Simulation summary

Tm3Pd3Ga8 in Immm, (001) surface by RPBE -> hydrogen adsorption energy calculated with the RPBE functional -0.13 eV
TiNb₂S₆ in P-3m1, (0001) slab by RPBE -> hydrogen adsorption energy calculated with the RPBE functional -0.07 eV
LiCo₆Ge₆ in P6/mmm, (10-11) slab by RPBE -> hydrogen adsorption energy calculated with the RPBE functional -0.55 eV, energy of adsorption of OH (GGA-RPBE) -0.41 eV, H adsorption energy minus OH adsorption energy (RPBE) -0.13 eV
MnP-type MoAs, (101) slab, slab: large by RPBE -> hydrogen adsorption energy calculated with the RPBE functional -0.58 eV, nitrogen adsorption energy calculated with the RPBE functional -0.12 eV, hydrogen adsorption energy minus nitrogen adsorption energy calculated with the RPBE functional -0.45 eV
SnRuTe in P2₁/c by RPBE -> hydrogen adsorption energy calculated with the RPBE functional -0.45 eV
Ni₃Ir₁₃ in Amm2, (001) slab by RPBE -> hydrogen adsorption energy calculated with the RPBE functional -0.47 eV, sulfur adsorption energy calculated with the RPBE functional -1.86 eV, hydrogen adsorption energy minus sulfur adsorption energy calculated with the RPBE functional 1.39 eV
Hf₃TaC₄ in C2/m by RPBE -> hydrogen adsorption energy calculated with the RPBE functional -0.07 eV
YPaAs3 in P4/nmm, (001) surface, slab: large by RPBE -> hydrogen adsorption energy calculated with the RPBE functional 0.39 eV, energy of adsorption of CO (GGA-RPBE) -0.42 eV, H adsorption energy minus CO adsorption energy (RPBE) 0.81 eV